DFT results

Li2CuPb (space group F-43m) was studied in r2SCAN, where its average DOS within approximately ±0.2 eV of the Fermi level equals 0.256 states/eV per atom, its mean carrier speed at the Fermi energy equals 10.29 10⁵ m/s, its isotropic shear modulus μ (Hill approximation) equals 29.22 GPa, its Hill-averaged Young's modulus equals 73.40 GPa, its second-order elastic constant C11 equals 68.18 GPa and its second-order elastic constant C12 equals 41.14 GPa.

MgCu2-type BaRh2 (on the lattice of SrRh2) was studied in PBE, where its average DOS within approximately ±0.2 eV of the Fermi level equals 1.252 states/eV per atom.

Within WC, LaAl2As2 (space group P-3m1) is found to have an average DOS within approximately ±0.2 eV of the Fermi level of 0.610 states/eV per atom.

Within LDA (VWN), fcc metallic silver is found to have an average DOS within approximately ±0.2 eV of the Fermi level of 0.264 states/eV per atom and a mean carrier speed at the Fermi energy of 14.19 10⁵ m/s.